Q: What does BEEF-vdW give for Au2Cu2SnBi(100) surface (space group I4mm, #107) (film thickness 8.4 Å)?
A: The electron work function is 4.56 eV.

Q: What does r2SCAN+rVV10 give for Mn substituting for Ti in D019 Ti3In (space group P63/mmc) (1 in 18)?
A: The spin polarisation of the electronic states near the Fermi level is -2.30 %, the total magnetization of the cell is 2.809 μB and the largest on-site spin moment is 3.859 μB.

Q: What does MACE-MPA-0 (machine-learned potential) give for Sn3SiSe6O2 (space group C222) (remark: doubtful: the cell and its end members may not have kept one structure)?
A: The mixing energy relative to Sn3SiO8 and Sn3SiSe8 in the C222 structure is 100.8 meV/atom.

Q: What does r2SCAN meta-GGA give for a neutral Pt monovacancy (V_Pt) (next to 4 Si, 3 Ti and 1 Zr) in ZrTiPt2Si2 (space group R3m, #160) (24-site supercell, all Δμ = 0 relative to the elemental phases)?
A: The energy of formation is 3.80 eV.